Te2Se [P63mc], sheet, 2 layers by DFT (LDA) (remark: doubtful) → E_vac − E_CBM 5.53 eV
(11-20)-oriented Cu5AgNi surface [No. 160], d_slab = 3.9 Å by DFT (r2SCAN) (remark: doubtful) → DOS within ~0.2 eV of EF 0.373 states/eV per atom, spin polarization around the Fermi energy -29.71 %
ordered PbS0.2Te0.8 [No. 12], bismuth dopant on a lead site (next to 6 Te), site fraction 1/15 by r2SCAN-L (remark: doubtful: the cells may differ in a second way, such as a distortion that only some of them made, so their differences needn't come from the stated change) → theoretical widest DOS gap near the Fermi level EF 0.908 eV
AlAuTa [No. 129] by hybrid DFT (HSE06) → DOS within ~0.2 eV of EF 0.369 states/eV per atom
LaHI2, neutral La vacancy in a sheet, 64-atom cell by DFT (r2SCAN) → IP 6.50 eV
AlMnSi [No. 107] by DFT (PBEsol) → elastic tensor component C44 194.4 GPa, Voigt-Reuss-Hill Poisson ratio ν_VRH 0.186, polycrystalline longitudinal elastic wave velocity vl 8.554 km s⁻¹, transverse elastic wave velocity in the polycrystal 5.315 km s⁻¹, θD from the mean sound velocity 763.9 K
Al6AsP5 [No. 8] by DFT (PBEsol) → mh* (harmonic average over directions) 0.325 mₑ, shear modulus (VRH average) 44.67 GPa, Hill Young's modulus EH 113.9 GPa, largest normal-mode wavenumber at the simulation cell's Brillouin-zone center 434.2 cm^-1, mixing energy relative to AlAs and AlP in the F-43m structure 2.634 meV/atom, Voigt-Reuss-Hill Poisson ratio ν_VRH 0.275
Sn3Nb2S6Se4 [No. 8], sheet, 2 ML by MACE-MPA-0+D3(BJ) (machine-learned potential) → energy of cleavage 0.44 J/m^2
CuSc4C2Sb [No. 187], indium dopant on an antimony site, site fraction 1/4 by DFT (r2SCAN) → DOS within ~0.4 eV of EF 0.463 states/eV per atom
AuAgRhY3Mg3 [No. 174] by DFT (r2SCAN) → mean atomic volume 22.3 Å3/atom
ZrSn2Se6 [R-3], sheet, 2 layers by DFT (r2SCAN) → IP 6.42 eV
ferroelectric LiNbO3 [R3c], Te substituting for Nb, 7.14% Te by DFT (r2SCAN) → unit-cell edge length a 5.141 Å, unit-cell edge length c 13.90 Å, mean dopant-site bond length (CN = 6) 2.046 Å, atomic volume change ΔΩ/Ω0 0.272 %
GaAuBa [No. 198] by HISS → theoretical band-gap energy 0.00 eV
(100)-oriented NbTi2C surface [No. 12], d_slab = 9.9 Å by hybrid DFT (HSE06) → theoretical band-gap energy 0.00 eV
C54 TiSi2 [Fddd] by SOGGA → DOS within ~0.4 eV of EF 0.355 states/eV per atom
Pt2Ta [No. 139] by HSE03+SOC → theoretical band-gap energy 0.00 eV